[PET-OMat-S (machine-learned potential)] Ta4Nb2C3 (space group P3m1): second-order elastic constant C44 = 81.73 GPa, VRH Poisson's ratio = 0.298, longitudinal wave speed c_L in a polycrystal = 5.424 km/s, shear sound speed (polycrystalline) = 2.909 km/s, θ_D from elastic constants = 400.7 K
[PET-OMat-S (machine-learned potential)] Co2In (space group P63/mmc) (remark: doubtful: the cell is unstable against strain in DFT): second-order elastic constant C44 = 12.39 GPa, VRH Poisson's ratio = 0.416, longitudinal wave speed c_L in a polycrystal = 4.230 km/s, shear sound speed (polycrystalline) = 1.601 km/s, θ_D from elastic constants = 223.7 K
[PET-OMat-S (machine-learned potential)] V₂Co (space group I4/mcm): second-order elastic constant C44 = 71.25 GPa, VRH Poisson's ratio = 0.353, longitudinal wave speed c_L in a polycrystal = 6.435 km/s, shear sound speed (polycrystalline) = 3.065 km/s, θ_D from elastic constants = 440.3 K
[PET-OMat-S (machine-learned potential)] TiCoNi₂Ge₂ (space group P4mm) (remark: doubtful: the cell is unstable against strain in DFT): second-order elastic constant C44 = 24.80 GPa, VRH Poisson's ratio = 0.373, longitudinal wave speed c_L in a polycrystal = 5.037 km/s, shear sound speed (polycrystalline) = 2.269 km/s, θ_D from elastic constants = 320.8 K
[SevenNet-0 (machine-learned potential)] Ti4NbCo5 (space group P4/mmm): second-order elastic constant C44 = 22.05 GPa, VRH Poisson's ratio = 0.447
[PBEsol] B2 PdCu (space group Pm-3m): second-order elastic constant C44 = 105.7 GPa, VRH Poisson's ratio = 0.368
[SevenNet-0 (machine-learned potential)] Rh₂HgGa (space group P4₂/mmc): second-order elastic constant C44 = 38.66 GPa, VRH Poisson's ratio = 0.431
[PET-OMat-S (machine-learned potential)] Zr₂Ti₃Cr (space group R3̄m): second-order elastic constant C44 = 11.94 GPa, VRH Poisson's ratio = 0.407, longitudinal wave speed c_L in a polycrystal = 4.673 km/s, shear sound speed (polycrystalline) = 1.852 km/s, θ_D from elastic constants = 237.7 K